Simulation summary

TiMo11 (Cmmm), (010) surface, 6.6 Å film; MACE-MPA-0 (machine-learned potential); surface energy per unit area: 2.88 J/m2
CaLa2Zn (P4mm), (110) surface, 10.3 Å film; r2SCAN; surface energy per unit area: 0.69 J/m2
Sc-Ag-Zn compound ScAg₂Zn (No. 99), (1 1 0)-oriented surface, 9.4 Å thin film; N12 (remark: doubtful: it includes the strain energy of another functional's geometry); surface energy per unit area: 1.07 J/m2
Co2Pt2Ni3 (C2/m), (100) surface, 8.0 Å film; EAM (force field); surface energy per unit area: 2.49 J/m2
Ir-Cu-Al compound Ir₄CuAl₅ (No. 123), (1 1 0)-oriented surface, 8.4 Å thin film; r2SCAN+SOC (remark: doubtful: it includes the strain energy of another functional's geometry); surface energy per unit area: 1.93 J/m2
Zn5S4Te (I-4), (100) surface, 13.0 Å film; r2SCAN+D3(BJ); surface energy per unit area: 1.12 J/m2
titanium vanadium nitride (Ti₃V₂N₄) (No. 12), (0 0 1)-oriented surface, 12.4 Å thin film; HSE06 (remark: doubtful: it includes the strain energy of another functional's geometry); surface energy per unit area: 2.74 J/m2
Ca-Au-In compound CaAuIn₂ (No. 63), (1 1 0)-oriented surface, 8.4 Å thin film; HSE06 (remark: doubtful: it includes the strain energy of another functional's geometry); surface energy per unit area: 0.89 J/m2
strontium manganese silicide (SrMnSi) (No. 129), (1 0 0)-oriented surface, 3.9 Å thin film; PBEsol+SOC; surface energy per unit area: 1.23 J/m2
Cu₂HfSSe₂(0 0 1) slab (No. 12), 6.6 Å thin film; HISS (remark: doubtful: it includes the strain energy of another functional's geometry); surface energy per unit area: 0.31 J/m2
Sc-Au compound ScAu₄ (No. 87), (0 0 1)-oriented surface, 8.1 Å thin film; WC (remark: doubtful: it includes the strain energy of another functional's geometry); surface energy per unit area: 1.56 J/m2
Ruddlesden-Popper Rb₃Cd₂Cl₇(1 0 0) slab, 7.8 Å thin film; PBEsol; surface energy per unit area: 0.17 J/m2
Pd-Au-Ag-Sn compound Pd₂AuAgSn₄ (No. 164), (101̄0)-oriented surface, 10.8 Å thin film; LDA (remark: doubtful: it includes the strain energy of another functional's geometry); surface energy per unit area: 1.08 J/m2
PbVAsO₆(112̄0) slab (No. 149), 7.5 Å thin film; HSE06; surface energy per unit area: 0.29 J/m2
TaMo6 (R-3), (11-20) surface, 11.8 Å film; WC (remark: doubtful: it includes the strain energy of another functional's geometry); surface energy per unit area: 3.46 J/m2
V3Cr2Ru (P4/mmm), (101) surface, 8.3 Å film; PET-OMat-S (machine-learned potential); surface energy per unit area: 3.08 J/m2
Ir-Ni compound Ir₃Ni (No. 123), (1 1 0)-oriented surface, 5.7 Å thin film; PBEsol; surface energy per unit area: 3.18 J/m2
silver zinc phosphate (AgZnPO₄) (No. 82), (1 0 0)-oriented surface, 7.7 Å thin film; PBEsol+U (remark: doubtful: it includes the strain energy of another functional's geometry); surface energy per unit area: 0.57 J/m2
Cs₂RbNbOF₅(1 0 0) slab (No. 107), 6.6 Å thin film; PBEsol; surface energy per unit area: 0.21 J/m2
lanthanum rhodium nickel silicide (LaRhNiSi₂) (No. 119), (1 0 0)-oriented surface, 6.1 Å thin film; PBEsol; surface energy per unit area: 1.63 J/m2
titanium ruthenium boride (Ti₂RuB₂) (No. 127), (1 0 0)-oriented surface, 11.6 Å thin film; r2SCAN; surface energy per unit area: 3.71 J/m2
Cd₄ZnSe₂Te₃(112̄0) slab (No. 160), 8.8 Å thin film; PBEsol; surface energy per unit area: 0.27 J/m2
CaLa2HfO6 (P21/c), (010) surface, 11.9 Å film; PBEsol; surface energy per unit area: 1.04 J/m2
Ti2In2N (R-3m), (11-20) surface, 9.4 Å film; HSE06 (remark: doubtful: it includes the strain energy of another functional's geometry); surface energy per unit area: 1.26 J/m2
Sr-Ag-Zn compound Sr₂AgZn (No. 123), (1 1 0)-oriented surface, 10.9 Å thin film; PBEsol; surface energy per unit area: 0.58 J/m2
lead tin sulfide (Pb₃SnS₄) (No. 166), (101̄0)-oriented surface, 3.6 Å thin film; r2SCAN; surface energy per unit area: 0.43 J/m2
sodium chromium fluoride (Na₂CrF₄) (No. 14), (0 1 0)-oriented surface, 14.0 Å thin film; vdW-DF-C09 (remark: doubtful: it includes the strain energy of another functional's geometry); surface energy per unit area: 0.60 J/m2
ZrTi2Nb6 (C2/m), (001) surface, 14.0 Å film; PBEsol; surface energy per unit area: 2.22 J/m2
Mg-Y-Sc compound MgY₂Sc (No. 99), (1 1 0)-oriented surface, 7.4 Å thin film; PBEsol; surface energy per unit area: 1.08 J/m2
MnRu2As (Fm-3m), (110) surface, 4.2 Å film; PBEsol+SOC; surface energy per unit area: 1.81 J/m2
zirconium niobium nitride (ZrNbN) (No. 129), (1 0 0)-oriented surface, 6.6 Å thin film; r2SCAN+rVV10; surface energy per unit area: 2.72 J/m2
palladium selenide (Pd₅Se₄) (No. 14), (0 1 0)-oriented surface, 9.2 Å thin film; r2SCAN; surface energy per unit area: 0.86 J/m2